Computed values

* Ag2ZnSiSSe3 (space group Cm), keeping the Ag2CdSiSSe3 lattice: PBEsol bulk elastic modulus 47 GPa
* Y3O4Br (space group P4/mmm): BLYP (remark: doubtful: the cell is unstable against strain in DFT) elastic stiffness c11 161.7 GPa, elastic stiffness c12 55.09 GPa, elastic stiffness c13 12.21 GPa, elastic stiffness c33 69.90 GPa, elastic stiffness c44 -13.87 GPa